Computed values

With TASK, we obtain for a carbon-for-nitrogen substitution in Y3NO3 (space group R-3m, #166) (on 1 of 4 sublattice sites) a total spin moment ms of the cell of 1 μ_B and a largest local spin magnetic moment μ_spin of 0.383 μ_B.